## Ru(0001) with a quarter monolayer of atomic oxygen adsorbed at hcp hollows in a (2×2) arrangement, C atom (bonded to 2 H and 2 C; one of 2 alike) of intact adsorbed BuNH2, θ = 0.99 nm⁻²
PBEsol ΔSCF on r2SCAN+rVV10 geometries results
remark: not checked against measurements; the hole is probably overscreened in this small cell
core-level C 1s binding-energy shift (relative to C bonded to 2 H and 2 C in gaseous BuNH2, 1.52 and 1.52 Å from its heavy neighbours, after adding the adsorbate-free surface's work function): -0.52 eV

## gaseous Mo(NH2)3, name: triamidomolybdenum
ωB97M-V//ωB97X-D3(BJ) results
remark: not checked against measurements
VIE: 8.08 eV
IE_ad: 6.74 eV
adiabatic EA: 0.27 eV
anion vertical detachment energy: 0.23 eV

## HfCl$_{4}$ adsorbed on the fluorinated m-HfO$_{2}$($\bar{1}$11) surface with a surface F density of 18.3 nm⁻², coverage 0.76 × 10¹⁴ cm⁻², molecular state
RPA+rSE@PBEsol//r2SCAN+rVV10 results
remark: not checked against measurements; partly dissociated, with a bond stretched by over 18%; the surface is metastable, as it has a lower form; a bond of the surface opens
E$_{ad}$ (negative values indicate attraction to the surface): -1.12 eV

## the gas-phase dissociative electron attachment e⁻ + SnMe(OH)3 → Sn(OH)3 + CH3⁻
r2SCAN-D4//ωB97X-D3(BJ) results
remark: not checked against measurements
thermochemical threshold E$_{th}$(0 K): 2.73 eV

## bare TiN(100) slab, reaction Hf(NMe2)4 → C8H23HfN4* + H* (by C-H scission, on the surface's metal atoms; Hf(NMe2)4 = tetrakis(dimethylamido)hafnium) at a full inhibitor layer of butanethiol (bound by BuSH → C4H9S* + ½ H2; 5.6 per nm²), less one molecule per cell,, 1.78 nm² slab cell, gas phase at 10 Pa
transition-state theory on rev-vdW-DF2//r2SCAN+rVV10 results
remark: not checked against measurements; from a constrained structure, not a true saddle; its electronic state is in doubt; the reference layer relaxed to a lower form; with estimated vibrations
log10 of the forward rate constant from the adsorbed state (s⁻¹) at 250 °C: -25.2

## gaseous AlH(SiMe3), name: hydrido(trimethylsilyl)aluminium
ωB97M-V//ωB97X-D3(BJ) results
hole-orbital RMS radius (vertical ionisation): 2.0 Å

## MeCHO adsorbed on bare monoclinic WO3(001), coverage 0.92 × 10¹⁴ cm⁻², molecular state
ωB97M-V//r2SCAN+rVV10 results
E$_{ad}$ (negative values indicate attraction to the surface): -1.27 eV

## chlorine-on-oxygen substitutional defect in InGaZnO$_{4}$ (amorphous, low density, 4.75 g/cm³), Fermi level at the conduction band edge, reference states ½Cl$_{2}$ and ½O$_{2}$, oxygen site with original nearest neighbors Ga (1.80 Å) and Zn (1.91, 2.10 Å)
HISS results
remark: a learned potential made the glass; not checked against measurements; one site in one model
defect formation energy E^f[X^q] for q = +1: 1.65 eV
defect formation energy E^f[X^q] for q = -1: 1.88 eV